First-principles data

hydroxylated m-HfO<sub>2</sub>(-111) with terminal and bridging OH coverages of 2.3 and 2.3 nm⁻², surface Hf atom (bonded to 6 O, and to N of the adsorbate; 1.5 Å below the adsorbate-free surface's top heavy atom; one of 2 alike) beside intact adsorbed SiH2(NHtBu)2, coverage 0.76 per nm² | r2SCAN ΔSCF on r2SCAN+rVV10 geometries (remark: its lab check passed, but had no case like this; its calibration, in a metal, may not carry over; less sure for a transition metal in a compound) | Hf 4f7/2 core-level binding energy (CLBE, from the surface's pre-adsorption vacuum level, aligned to one measured peak): 21.28 eV